First-principles data

crystal  space group  theory  remark  result
TiSeS  P2/m  r²SCAN+rVV10  -  states at the Fermi level per eV per atom of its element (Ti 3d) 0.18; states at the Fermi level per eV per atom of its element (Se 4p) 0.066; states at the Fermi level per eV per atom of its element (S 3p) 0.034
Cd$_2$HgMgS$_4$  I$\bar{4}$2m, No. 121  GW (G0W0@r²SCAN)  -  calculated band gap 2.49 eV
CsYCdF6  Imma  r²SCAN+SOC  -  valence spin splitting 0.00 meV; valence spin splitting coefficient α 0.00 eV Å; conduction spin splitting 0.00 meV; conduction spin splitting coefficient α 0.00 eV Å
AuY$_2$Ge  Amm2, No. 38  r2SCAN  -  elastic constant (C11) 143 GPa; elastic constant (C12) 68.9 GPa; elastic constant (C13) 58.3 GPa; elastic constant (C22) 134 GPa; elastic constant (C23) 46.2 GPa; elastic constant (C33) 162 GPa
V$_4$YGd$_3$O$_{16}$  C222, No. 21  r2SCAN  -  formation energy -3.26 eV per atom
C$_{16}$H$_8$Br$_2$N$_2$  Cc, No. 9  r²SCAN+rVV10  -  electrons per atom (filled shells, Br 4p) 4.9; band centre from the valence band top (filled shells, Br 4p) -2.85 eV
OsCa$_3$LiO$_6$  R$\bar{3}$c, No. 167  r2SCAN  -  bulk over shear modulus 1.80; longitudinal sound speed 6.14 km/s; transverse sound speed 3.46 km/s; mean sound speed 3.85 km/s; Debye temperature 500 K; minimum lattice thermal conductivity 1.4 W/(m K)
AlTlCs$_2$H$_6$  Fm$\bar{3}$m, No. 225  r2SCAN  -  mean electron effective mass 0.55 electron masses
LaCu4  I4/mmm  r2SCAN  -  electrons per atom (filled shells, La 5d) 2.4; band centre from the Fermi level (filled shells, La 5d) -2.58 eV; electrons per atom (filled shells, La 4f) 0.2; band centre from the Fermi level (filled shells, La 4f) -2.11 eV; electrons per atom (filled shells, Cu 3d) 9.8; band centre from the Fermi level (filled shells, Cu 3d) -3.10 eV
TaInSe$_2$  P$\bar{6}$m2, No. 187  r2SCAN  -  permittivity at 633 nm (ε1) 7.0; permittivity at 633 nm (ε2) 6.9
SrY4Ag5  P4/mmm  r2SCAN  -  formation energy -0.30 eV per atom
CaAg2ZnGa  Imm2  r2SCAN  -  quadrupole coupling size (Zn) 7.26 MHz; highest NQR line (Zn) 1.93 MHz; field gradient Vzz (Ga) -3.37 ×10²¹ V/m²; field gradient's asymmetry (Ga) 0.69; quadrupole coupling size (Ga) 14.0 MHz; highest NQR line (Ga) 7.51 MHz
Nb$_5$C$_2$  C2/c, No. 15  r2SCAN  metallic, and in good metals electrons carry most of the heat  bulk over shear modulus 2.90; longitudinal sound speed 6.43 km/s; transverse sound speed 3.12 km/s; mean sound speed 3.51 km/s; Debye temperature 426 K; minimum lattice thermal conductivity 1.2 W/(m K)
Ge$_2$SiF$_8$  C2/m, No. 12  HSE06  -  calculated least direct gap 6.14 eV; calculated band gap with spin-orbit coupling 6.12 eV
RbNp2Cl7  Cmmm  r²SCAN+rVV10  -  volume 32.7 Å³ per atom
Ga$_2$Au$_2$MgSc  P$\bar{3}$m1, No. 164  r2SCAN  -  width of hyperbolic range 0.00 eV; mean interband ε2 from 800 to 2500 nm 22